Calculated properties

a free-standing (001) slab of polar orthorhombic (Pca21) Hf0.5Zr0.5O2 with 3 cation layers (P ∥ c, alternating Hf/Zr planes, 2 H2O(ads) per face and 1 H⁺ moved (P+ face → P− face) per 26 Å²) was studied in r²SCAN+rVV10 (remark: not checked against measurements; sensitive to the arrangement of H; the k-mesh can miss a band edge), where its ionization potential of the positively poled surface equals 6.08 eV, its ionization energy of the negative polar surface equals 5.61 eV, its electron affinity E_vac − E_C on the side with positive bound polarization charge equals 1.45 eV, its depth of the conduction band minimum below the vacuum level of the negative polar face equals 0.98 eV and its theoretical band gap (counting any surface states) equals 4.63 eV.
a free-standing (100) slab of polar orthorhombic (Pca21) ZrO2 with 5 cation layers (polar axis along c, clean surfaces) was studied in HSE06 on r²SCAN+rVV10 geometries (remark: this method missed its lab check; it may have no barrier to the lower form; only metastable; the k-mesh can miss a band edge), where its ionization energy from the bulk VBM averaged over both surfaces equals 8.52 eV.
a free-standing (100) film of 6 cation layers cut from non-polar orthorhombic (Pbcn) HfO2 (indexed on a 4.9 × 5.7 × 5.2 Å cell, at +3% biaxial strain, bare) was studied in one-shot HSE06 on r²SCAN+rVV10 orbitals and geometries (remark: this method missed its lab check; the k-mesh can miss a band edge), where its ionization energy from the bulk VBM averaged over both surfaces equals 8.83 eV.